Simulation summary

crystal, space group, system, theory, remark, result, observed
SnTiNa2Cl8, P2/m, -, r²SCAN+rVV10 shifted to the HSE06 gap, -, direct absorption coefficient at 589 nm 4.6 per μm, -
ordered AgSe0.5S1.5, Cc, -, r²SCAN, -, rms displacement of S along the a axis at 298 K 0.134 Å; √⟨u_b²⟩ of S at 298 K 0.130 Å; root-mean-square displacement of sulfur along the c axis at 298 K 0.146 Å, -
Ir2Ni8Cr, C2/m, -, r²SCAN, -, EFG V_zz (Ir) -1.64 ×10²¹ V/m²; quadrupole asymmetry parameter for iridium 0.26, -
Pt3Sn(111) on NiSi2(110) (fluorite structure), -, -, r²SCAN+rVV10, this method failed its lab check, wetting angle 0 deg, -
Ir2Mg2B, Immm, -, r²SCAN, -, unsigned quadrupole coupling constant (QCC) of Ir 616 MHz; highest-frequency Ir NQR line 325 MHz, -
Al3Ga4AuBa2, P-4m2, -, r²SCAN, -, unsigned quadrupole coupling constant (QCC) of Au 73.0 MHz; highest-frequency Au NQR line 36.5 MHz, -
SnRb2As2, Ibam, -, r²SCAN+SOC, "The undoped crystal's own electrons and holes change the coefficient by 10 μV/K or more up to 10¹⁸ per cm³ at 900 K, and the second set's often at heavier doping and lower temperature too. Those values hang on the gap, and on giving electrons and holes the same relaxation time. r2SCAN usually makes a gap too narrow. HSE06 gives these bands a gap of 1.59 eV", intrinsic b-axis thermopower at 600 K -140 μV/K; undoped thermopower at 600 K with ∇T along c -465 μV/K, -
BiCa2BaAs, P4mm, n-type conduction, HSE06+SOC, -, maximum S²σ/τ at room temperature 5.5 ×10¹⁰ W/(m K² s); maximum S²σ/τ at 600 K 19 ×10¹⁰ W/(m K² s); maximum S²σ/τ at 900 K 35 ×10¹⁰ W/(m K² s), -
caesium silver indium chloride double perovskite, -, on the r2SCAN+rVV10 structure, G₀W₀@HSE06, -, computed direct gap E_g^dir 3.71 eV, -
perovskite VErO3, -, -, HSE06, 4f moments left out, magnitude of the largest V magnetic moment within atomic spheres 1.52 Bohr magnetons, "ordered moment 1.2 μB (distorted perovskite, for V, 4.2 K, neutron diffraction)"
ScPdSb(110) [F-43m] on top of ZnAs(010) [Pbca], -, -, r²SCAN+rVV10 with HSE06 band edges, -, E_v(ScPdSb) - E_v(ZnAs) 0.46 eV; E_c(ScPdSb) - E_c(ZnAs) -0.05 eV, -
PdMg3Sc4, P4/mmm, -, r²SCAN, -, Néel point 63 K; maximum magnon velocity v_max 18 km/s; lowest spin-wave speed c_min 9.2 km/s, -
OsCuLi4O6, C2, 189Os nuclear gamma resonance (NGR) spectrum, r²SCAN, -, quadrupolar coupling constant at the Os nucleus -5.81 mm/s; EFG V_zz (Os) -8.15 ×10²¹ V/m²; quadrupole asymmetry parameter for osmium 0.12, -
IrNbTi2, Ama2, -, r²SCAN, -, unsigned quadrupole coupling constant (QCC) of Ir 57.6 MHz; highest-frequency Ir NQR line 32.6 MHz, -
Fm-3m PbSe(100) on P63/mmc Sc2O2S(0001), -, -, r²SCAN+rVV10 with HSE06 band edges, this method missed its lab check, E_c(PbSe) - E_c(Sc2O2S) -1.63 eV, -
Mg3Pt2In, Fd-3m, -, r²SCAN, -, EFG V_zz (Pt) -5.68 ×10²¹ V/m²; quadrupole asymmetry parameter for platinum 0.00, -
VNa3Cl6, C2, -, r²SCAN+SOC, -, magnetic anisotropy constant K 0.0024 MJ/m³; MCA energy 0.0035 meV per magnetic atom, -
amorphous BaO on SiGe3, -, -, r²SCAN, a learned potential made the glass; this method failed its lab check, gate dielectric density 5.281 g/cc; high-frequency dielectric constant of the insulator 3.736, -
P-43m Cu3VS4(100) on Cmc21 Bi2SiO5(100), -, -, r²SCAN+rVV10 with HSE06 band edges, this method missed its lab check, E_c(Cu3VS4) - E_c(Bi2SiO5) 0.16 eV, -
I-42d AgAlS2(101) on I-42d ZnSiAs2(101), -, -, r²SCAN+rVV10, -, interface dipole energy 0.38 eV, -
NpCeBa2O6, Fm-3m, -, HSE06, -, computed E_gap 2.38 eV, -
zinc-blende GaAs, F-43m, Sb on Ga's site, HSE06, -, (1+/2+) level relative to the valence band maximum 0.76 eV; (1+/2+) level's depth below the conduction band minimum 0.59 eV; (0/1+) level relative to the valence band maximum 1.10 eV; (0/1+) level's depth below the conduction band minimum 0.26 eV, -
CuMnLa2N, P4/mmm, -, r²SCAN+SOC, -, local orbital moment on Mn for spin quantisation along the c axis -0.005 Bohr magnetons; Mn orbital magnetic moment (spin quantization axis along a) 0.003 Bohr magnetons, -
C32H28F6N8O4Zn, P-1, "Cl on F's site, site 2i at 0.5 1.0 0.66, in equilibrium with the phases into which the crystal would decompose", r²SCAN+rVV10 with HSE06 band edges, -, formation energy at the VBM for charge state 0 0.68 eV, -